DFT results

formula  symmetry  system  functional  remark  result
wurtzite gallium nitride  P6₃mc, No. 186  Au interstitial, lowest-energy configuration for each charge state  hybrid DFT (HSE06)  a charge isn't stable at this strain; not checked against measurements  (+2/+1) charge transition level above the VBM at -2% biaxial strain in the (001) plane -0.248 eV; defect level E(+2/+1) − E_v in the most stable orientation, uniaxially stressed along [100] to -1% strain -0.043 eV
unsaturated bond on a Si atom bonded to three N atoms, close to the interface of Si₃N₄ on the polar faces of GaN  -  1.0 Å into the amorphous Si3N4 from interface 2, the N face, (000-1), of GaN against Si3N4, total charge 0, reaction: Si• + H2 → Si-H + H  RPBE + transition-state theory with a kT/h prefactor  one path at one site in one model; not checked against measurements  log₁₀ of the forward reaction rate (s⁻¹) including zero-point energy at 125 °C 6.9; log₁₀ of the forward reaction rate (s⁻¹) including zero-point energy at 400 °C 9.6
ZrO₂ in the centrosymmetric, antipolar orthorhombic Pbca structure  -  film constrained in plane to the (111) net of the polar phase, biaxially strained by -2%, in its own energetically favored orientation  HSE06 on r²SCAN+rVV10 geometries  not checked against measurements  HOMO offset relative to the polar Pca2_1 film, with levels aligned at the anions -0.12 eV; ΔE_C relative to the polar Pca21 film (aligned at the anions) -0.16 eV
Heusler Pd₂ScAl  -  r2SCAN-relaxed structure  DFT-PBEsol  the lattice has imaginary phonons at 295 K in one or more functionals  ballistic conductance per unit area across the (001) plane 0.675 ×10¹⁵ S/m²; ballistic conductance per unit area across the (110) plane 0.781 ×10¹⁵ S/m²; ballistic conductance per unit area across the (111) plane 0.851 ×10¹⁵ S/m²
gaseous BCl(PH3)  -  name: chloro(phosphine)boron  ωB97X-D3(BJ)  a ground state's spin is unsure; the neutral has a lower form  net Hirshfeld charge on the B atom -0.01 e; net Hirshfeld charge on the Cl atom -0.01 e; q_Hirshfeld(PH3) 0.02 e
reduced-density amorphous InGaZnO₄ (ρ = 4.75 g cm⁻³)  -  O atom (neighbours Zn at 1.85 Å (which has 3 O), Ga at 1.90 Å (4 O), In at 2.12 Å (3 O); 2.68 Å from the defect) at an O vacancy (charge 0; the missing O was bonded to 2 In and 1 Zn; nearest metals In at 2.1 Å, In at 2.2 Å, Zn at 2.5 Å, Zn at 2.8 Å and Zn at 3.6 Å)  HSE06 on r²SCAN geometries  such values missed their lab check; a learned potential made the glass  ¹⁷O C_Q 5.03 MHz; EFG asymmetry parameter η 0.78
SiF₄ adsorbate on a clean MgO(100) substrate  -  not dissociated, surface concentration 0.71E14 cm-2  HSE06-D3//r²SCAN+rVV10  not checked against measurements  E_ads (negative for stable adsorption) -2.00 eV
monoclinic hafnium oxide  -  Os substituting for Hf, overall spin moment 3 μB when the defect charge is +1, 2 μB when it is 0  hybrid DFT (HSE06)  such values missed their lab check  emission linewidth at 0 K for electron capture by the +1 charge state 0.51 eV
MoSi₂ deposition via MoO₂Cl₂(g) + 2 Si₂Cl₆(g) + 5 H₂(g) → MoSi₂(s) + 2 SiCl₃OH(g) + 8 HCl(g)  -  -  ωB97M-V with measured sublimation enthalpies and rev-vdW-DF2's formation energy of the solid  this method missed its lab check  reaction enthalpy ΔH at T = 298 K -0.40 eV
elementary step CH₂OH* → CH₂* + OH* over (Ni,Si)-terminated NiSi(010) indexed with b < a < c  -  -  RPBE//rev-vdW-DF2  not checked against measurements  energy of reaction with all species adsorbed separately -1.41 eV
a-InZnO (In:Zn = 1:5)  -  Zn atom (bonded to 4 O at 1.92 to 2.15 Å), defect-free, melt-quenched sample 1  DFT (r2SCAN)  such values missed their lab check; a learned potential made the glass  QCC C_Q for Zn-67 20.3 MHz; EFG asymmetry parameter η 0.33
cubic molybdenum  Im3̄m, No. 229  Sᵢ diffusion, exposed to H₂S and H₂ at 1 bar each, extrapolated from infinite dilution, ignoring compound formation  r²SCAN+rVV10 + harmonic transition-state theory on rescaled r²SCAN geometries and vibrations  not checked against measurements; the barrier differs much at the rougher settings that chose the path  common logarithm of the permeability coefficient in atoms per metre per second at 100 °C -39.3; common logarithm of the permeability coefficient in atoms per metre per second at 400 °C -13.3; common logarithm of the permeability coefficient in atoms per metre per second at 800 °C -1.2
SiHCl₃ adsorbate on a clean TiN(100) substrate  -  not dissociated, surface concentration 0.86E14 cm-2  rev-vdW-DF2  at best metastable, as a reacted form is lower in r2SCAN+rVV10  shortest Si_ads–N_surf bond distance 1.73 Å
thermal atomic layer deposition of Ir on Ir(111) from IrH(PF₃)₄ and N₂O, with IrH(PF₃)₄ dosed first  -  doses: 10 Pa for 2 s then 100 Pa for 10 s, with 5 s purges  a mean-field microkinetic model on optB88-vdW//rev-vdW-DF2 (worse than guessing on published processes)  this model missed its lab check; no growth of Ir; that may be false, as this functional puts deposition too far uphill; not yet steady; the outcome rests on a by-product's vapour pressure, which is very unsure  net Ir gain per ALD cycle at a substrate temperature of 400 °C 0.14 atoms/nm²
perovskite-type SrSnO₃  -  orthorhombic Pnma, fully relaxed, pseudocubic setting with a ≤ b ≤ c  DFT (LDA)  the same calculation in PBEsol on the r2SCAN+rVV10 structure missed its lab check  optical dielectric constant along the a axis 4.35; b-axis optical permittivity 4.38; high-frequency dielectric constant along c 4.38
zinc blende Al0.75Sc0.25N with Y on 2.08% of the cation sites  -  stress-free, one quasi-random Al35Sc12YN48 cell  DFT (LDA)  not checked against measurements  unit-cell dimension a 4.475 Å
anatase (titanium dioxide)  -  N substituting for O, charge +2, spin 1/2, about Cs symmetry, nucleus: N with 1 O at 1.37 Å and 3 Ti at 1.97 to 2.69 Å, part of the defect and with the most spin  PBEsol on HSE06 geometries  this charge is never the stable one  ¹⁴N isotropic hyperfine coupling constant 16.2 MHz; axial part b of the ¹⁴N hyperfine interaction (A∥ = a_iso + 2b) 33.1 MHz; integrated spin magnetization in the atom's Voronoi volume 0.642 electrons
isolated neutral H–Re diatomic system  -  lowest potential curve found, separated-atom asymptote set to zero  scalar-relativistic CCSD(T)  not checked against measurements; lacks spin-orbit coupling, which matters here  pair potential V(r) at r = 1 Å 7.525 eV; pair potential V(r) at r = 1.1 Å 3.453 eV; pair potential V(r) at r = 1.2 Å 0.907 eV; pair potential V(r) at r = 1.3 Å -0.637 eV; pair potential V(r) at r = 1.4 Å -1.506 eV
surface decomposition of CHC* to C2* + H* on the Si termination of tetragonal-phase WSi₂(112)  -  -  harmonic transition-state theory on rev-vdW-DF2  this method missed its lab check on barriers; a much lower path may exist  base-10 logarithm of the forward reaction rate constant in s⁻¹ at 200 °C -4.8; base-10 logarithm of the forward reaction rate constant in s⁻¹ at 300 °C -1.6; base-10 logarithm of the forward reaction rate constant in s⁻¹ at 400 °C 0.7; common logarithm of the rate constant of the back reaction in s⁻¹ per site, at 300 °C and unit coverages 6.2
diamond cubic Si  Fd-3m  C on Si's site next to Sn on Si's site, in its lowest form at each charge  DD-r²SCAN  -  P_min (q = 0), lowest principal value of the elastic dipole tensor P_ij (P > 0 for expansion) -8.3 eV; intermediate principal elastic dipole component, charge 0 (sign convention: positive = expansive) -8.3 eV; largest eigenvalue of the defect force-dipole tensor at charge 0 (positive when the defect expands the lattice) -6.2 eV
Zn_Ga point defect in suspended monolayer GaTe  -  -  dielectric-dependent range-separated hybrid r²SCAN  -  thermodynamically stable charge state with the Fermi level at mid-gap -1 e; largest stable q (signed) 1 e; smallest stable q (signed) -1 e
SbBr₃ adsorbed on the α-cristobalite SiO₂ (101) surface (4.9 single silanols nm⁻²)  -  not dissociated, surface concentration 0.61E14 cm-2  RPBE-D3//r²SCAN+rVV10  the same calculation in r2SCAN+rVV10 missed its lab check  E_ads (negative for stable adsorption) -0.57 eV
Pd2Si  P-62m  F trapped at a vacancy of Si, the lowest of the inequivalent Si sites, F next to 1 Si, host Si displaced off the lattice sites, including the vacancy's formation, F taken from F2 gas, removed Si referred to the pure element  DFT (r2SCAN)  not checked against measurements  dissolution energy neglecting zero-point vibrations 0.31 eV; zero-point-corrected energy of solution ΔE_sol 0.32 eV
reaction [Hf(OH)₄(H₂O)₂] + Br⁻ + H⁺ ⇌ [HfBr(OH)₃(H₂O)₂] + H₂O in aqueous solution  -  -  r²SCAN-D4/SMD//B3LYP-D4 with no outer waters and a literature proton hydration energy  not checked against measurements, and ωB97M-V/SMD's mean absolute error on binding constants is 8.1 log units  log K at 25 °C 7.2
transformation of HF plus SiH(OH)(NH₂)(SiH₃) into SiF(OH)(NH₂)(SiH₃) plus H₂ under aqueous conditions  -  pure water as a continuum only, non-dissociated solutes at 1 mol/L  DLPNO-CCSD(T)/CBS//B3LYP-D4 plus ωB97M-V/SMD solvation  checked against only a few measurements; the continuum hydrates HF too weakly  Gibbs free energy of reaction at 25 °C -123.8 kJ mol⁻¹
H interstitial in 5:1:6 (In:Ga:Zn) amorphous In-Ga-Zn oxide  -  q = -1, μ₃-H with r(Zn–H) = 1.74, 1.74, 1.77 Å and shortest r(O···H) = 2.51 Å  DFT (r2SCAN)  a learned potential made the glass; this method's wavenumbers just missed their lab check  highest hydrogen mode frequency, harmonic 1329 cm⁻¹; Bader charge of H -0.44 e
isolated neutral Ru–Hg diatomic system  -  classical trajectories on the repulsive branch of the lowest potential curve found, at the stated c.m. energy  scalar-relativistic MP2  not checked against measurements  momentum-transfer cross section at 100 eV 5.48 Å²
a-Si₃N₄ with 4.3 NH₂/nm² and 4.3 NH/nm²  -  SnCl4 adsorbed, A = 1.16 nm² per cell  HSE06-D3(BJ)//r²SCAN+rVV10  not checked against measurements; one patch of a glass that a learned potential made; the slab has a lower form  molecular adsorption energy (negative if bound) -1.71 eV
one Ru atom on suspended single-layer 1T-PtSe₂ with a closest-spaced pair of V_Se, one per face  -  -  rev-vdW-DF2 on r²SCAN+rVV10 geometries  not checked against measurements; leaving the opening costs more  through-plane migration barrier across the sheet from the landing site 0.92 eV
stack of monoclinic HfO2(010) between TiN(001) electrodes with 3.7 more O per nm²  -  at interface 2  LAK  one small model of the interface; the same calculation in HSE06 failed its lab check  Φ_Bn = E_C(oxide) − E_F(metal) 1.81 eV
dissociation AlF* → Al* + F* on Al/Ir-terminated IrAl(110)  -  -  optB88-vdW//rev-vdW-DF2  this method puts whole depositions too far uphill  energy of reaction with all species adsorbed separately 1.53 eV
hexagonal osmium  P6₃/mmc, No. 194  freestanding (0001) thin film (t = 3.02 nm), thickness of 14 atomic planes  DFT (r2SCAN)  -  Fermi-level DOS per atom 0.607 states/(eV atom)